{"formula": "AgCNO", "sg": "P2_1/m, #11", "case": "Be atom occupying a N lattice site, 1-in-12 replacement", "xc": "optB88-vdW", "net magnetic moment of the simulation cell (spin only) [μ_B]": 1, "largest local magnetic moment (spin contribution) [μ_B]": 0.097}
{"formula": "Al4LaY5", "sg": "P4/mmm, #123", "case": "neutral vacancy on the Al sublattice (site 1 of 2), pure-element reservoirs, 40-atom supercell", "xc": "r2SCAN meta-GGA", "E_form [eV]": 1.33}
{"formula": "Zr6PtPd", "sg": "I4/mmm", "case": "(100) surface, 11.7 Å film", "xc": "EAM (force field)", "surface formation energy [J/m2]": 1.43}
{"formula": "GeMo2Si3(110) surface", "sg": "P4mm, #99", "case": "d_slab = 9.1 Å", "xc": "r2SCAN meta-GGA", "average nearest-neighbor distance [Å]": 2.536, "slab thickness d between the centres of the outermost atoms [Å]": 7.199, "smallest interatomic separation [Å]": 2.489}
{"formula": "Cd2OTe", "sg": "I-42d", "case": "(110) surface, 6.1 Å film", "xc": "N12-SX", "remark": "doubtful: this k-mesh is coarse for a metal", "E_vac − E_VBM [eV]": 5.54}
{"formula": "Ga4Ge2Sc3(10-10) surface", "sg": "P-62m, #189", "case": "d_slab = 11.9 Å", "xc": "DFT-LDA", "remark": "doubtful: it includes the strain energy of another functional's geometry", "surface formation energy [J/m2]": 1.17}
{"formula": "TaIr3", "sg": "R-3m", "case": "(0001) surface, 17.8 Å film", "xc": "r2SCAN+SOC", "electron work function [eV]": 5.43}
{"formula": "Al2Ga3In3P8", "sg": "Pm, #6", "xc": "GW (G0W0 from r2SCAN)", "calculated widest gap in the density of states around E_F [eV]": 2.000, "calculated occupied-unoccupied gap [eV]": 2.000}
{"formula": "FeSb2O6", "case": "(100) film, about 9 Å thick", "xc": "r2SCAN meta-GGA", "electron work function [eV]": 5.83}
{"formula": "InGaS2", "sg": "C2/c", "case": "(010) surface, 11.9 Å film", "xc": "r2SCAN meta-GGA", "surface formation energy [J/m2]": 0.28}
{"formula": "Bi2Sb2Se3Te3", "case": "neutral Sb-on-Te antisite (3-fold site) in a sheet, pure-element reservoirs, 20-atom supercell", "xc": "DFT-LDA", "remark": "doubtful: it includes the strain energy of another functional's geometry", "E_form [eV]": 1.48}
{"formula": "BeHSbSr", "sg": "P3m1, #156", "xc": "r2SCAN meta-GGA", "a [Å]": 4.238, "lattice parameter c [Å]": 4.930}